Calculated properties

* non-crystalline Al<sub>2</sub>O<sub>3</sub> with 7.2 F atoms per square nanometre, reaction Al* + 3 F* + CH4(g) → Al vacancy + AlF2(CH3)(g) + HF(g) at a top Al atom (originally bonded to 2 O and 2 F), 1.11 nm² supercell: RPBE//r²SCAN+rVV10 (remark: r2SCAN+rVV10 missed its lab check on which materials etch; one patch of a glass that a learned potential made; the surface is metastable, as it has a lower form) overall ΔE per removed atom 3.38 eV